Calculated properties

Q: What does PBE give for zinc-blende Sn₀.₅Ge₀.₅?
A: The ΔE (vs. P2/c phase) is -132.2 meV per atom.

Q: What does SevenNet-0 (machine-learned potential) give for fergusonite YNbO4 (C2/c)?
A: The ΔE (vs. P2/c phase) is -3.33 meV per atom.